{"compound": "rhombohedral Ga2B3NAs4", "space_group": "R3m", "system": "fixed Ga2B3NP4 cell", "method": "BLYP", "density of states within about 0.2 eV of the Fermi level [states/eV per atom]": 0.095}
{"compound": "rhombohedral Ag2HfWO6", "space_group": "R3", "method": "PBEsol", "extinction coefficient at 589 nm": 0.045, "refractive index at 193 nm": 1.944}
{"compound": "CoNi4Ru2Al4", "space_group": "P3m1", "system": "+1.5% shear strain between [11-20] and [1-100]", "method": "PBEsol", "density of states within about 0.4 eV of the Fermi level [states/eV per atom]": 0.948, "spin polarisation near the Fermi level [%]": -8.73, "largest spin moment on one atom [μB]": 0.294, "energy relative to the unstrained cell [meV/atom]": 0.584, "shear stress [GPa]": 0.987}
{"compound": "tetragonal ordered Hf0.5Zr0.5Si", "space_group": "P4/mmm", "system": "+3% strain along the [100] axis, no transverse cell relaxation", "method": "PBEsol", "lowest optical phonon at the zone centre (negative if imaginary) [cm⁻¹]": 92.04}
{"compound": "monoclinic AlAsS2", "space_group": "P2/c", "system": "pressure: 6 GPa", "method": "r2SCAN", "lattice constant a [Å]": 7.818, "lattice constant b [Å]": 3.324, "lattice constant c [Å]": 5.774, "density [g/cm³]": 3.795, "mean distance to the nearest neighbour [Å]": 2.362, "shortest distance from As to its first shell of neighbours [Å]": 2.471}
{"compound": "rhombohedral InGaTeS", "space_group": "R3m", "system": "Cm atomic arrangement with 100% mixed pairs", "method": "HSE06+D3", "volume [Å³ per atom]": 29.0}
{"compound": "cubic AgCu7", "space_group": "Fm-3m", "method": "N12", "density of states within about 0.2 eV of the Fermi level [states/eV per atom]": 0.301, "shear modulus (Hill average) [GPa]": 50.28, "Young's modulus (Hill average) [GPa]": 133.6, "elastic constant C11 [GPa]": 165.8, "elastic constant C12 [GPa]": 111.9, "elastic constant C44 [GPa]": 76.23}
{"compound": "orthorhombic ScWFe", "space_group": "Imma", "method": "r2SCAN", "density of states within about 0.2 eV of the Fermi level [states/eV per atom]": 0.589, "spin polarisation near the Fermi level [%]": 1.44, "largest spin moment on one atom [μB]": 1.615}